Computed values

Calculations on the (101) surface of Hg2TlBi2 (I4/mmm) with r2SCAN+rVV10 yield an E_vac − EF of 4.27 eV.

Calculations on ilmenite CdSnO3 (R-3) (wavelength: 355, thickness: 2000, diameter: 80, bias: 5, gap: HSE06, bands: semilocal) with AMSET (on r2SCAN's bands) yield an electron mobility (μe) in the PD of 241.2 cm²/Vs and a photodiode hole mobility μh of 5.2 cm²/Vs.

Calculations on half-Heusler ZrCoBi with DD-r2SCANH with spin-orbit coupling yield a DD-r2SCANH minimum direct gap minus fundamental gap of 0.73 eV.

With ensemble Monte Carlo (on r2SCAN's valleys corrected by HSE06, with an input set by hand), we obtain for ordered In0.5Ga0.5P (P3m1, No. 156) (bands: hse06, direction: fastest, kelvin: 300, field: 20, length: 50, height: 0.5) (remark: with an input chosen by hand) a mean electron velocity over the first 50 nm of travel (E = 20 kV/cm) of 1.78 10⁷ cm/s and a MC-simulated electron mobility μn along the applied field of 3400 cm²/Vs.